Calculated properties

At the r2SCAN ΔSCF on r2SCAN+rVV10 geometries level, a V atom (in C3H8O2V; bonded to 2 O and H, and to O of the surface) of the adsorbed product of the step O-VO(OiPr)2* → O-VHO(OiPr)* + Me2C=O (earlier: VO(OiPr)3 binds at O-H and loses OiPr as iPrOH) on α-cristobalite SiO2(101) with 4.9 Q³ silanols/nm² (coverage 0.61 per nm²) (remark: its lab check passed, but had no case like this; its calibration, in a metal, may not carry over; the product may have lower forms; less sure, as electrons probably drifted into a level that the hole pulls down; less sure for a transition metal in a compound) shows an EB(V 2p3/2) (adsorbate-free surface E_vac = 0, calibrated to one experimental line) of 522.66 eV.